First-principles data

crystal & space group & system & method & remark & result & measured \\
\hline
Ta$_2$Nb$_4$As$_3$P$_3$ & Cm & - & HSE06 hybrid DFT & - & near-Fermi-level density of states (DOS, window half-width ≈ 0.4 eV) 0.148 states/eV per atom & - \\
Ta$_4$Al$_2$CN & P312 & - & r2SCAN meta-GGA & - & near-Fermi-level density of states (DOS, window half-width ≈ 0.4 eV) 0.333 states/eV per atom; energy relative to the P$\bar{3}$m1 ordering 6.250 meV/atom & - \\
Mn3AuN & P-4m2 & - & OFR2 & - & near-Fermi-level density of states (DOS, window half-width ≈ 0.4 eV) 0.625 states/eV per atom; largest atomic spin magnetic moment 3.562 μ_B & - \\
IrRhZnAl & P4$_2$22 & - & mTASK & doubtful & near-Fermi-level density of states (DOS, window half-width ≈ 0.4 eV) 0.264 states/eV per atom & - \\
LiAgCu$_4$Ga$_2$S$_8$ & Amm2 & - & DFT-LDA & - & near-Fermi-level density of states (DOS, window half-width ≈ 0.4 eV) 0.636 states/eV per atom & - \\
NbMoSe4 & P-3m1 & - & rev-vdW-DF2 & - & near-Fermi-level density of states (DOS, window half-width ≈ 0.4 eV) 0.413 states/eV per atom & - \\
D022 VPt$_3$ & - & AFM stacking of FM (001) layers & r2SCAN meta-GGA & - & near-Fermi-level density of states (DOS, window half-width ≈ 0.4 eV) 0.865 states/eV per atom; largest atomic spin magnetic moment 1.273 μ_B & VPt3 (phase not stated): ordered moment 1 μB (for V, 1.7 K, atomically ordered) \\
Ca3FeRuSe8 & R3m & - & v2-sregTM & - & near-Fermi-level density of states (DOS, window half-width ≈ 0.4 eV) 0.472 states/eV per atom; spin polarization ratio near the Fermi energy 5.78 %; largest atomic spin magnetic moment 2.954 μ_B & - \\